Calculated properties

At the r2SCAN meta-GGA level, a (100)-oriented BiIn<sub>2</sub>Sr surface [Pmmn] (9.7 Å film) shows a work function of 3.53 eV.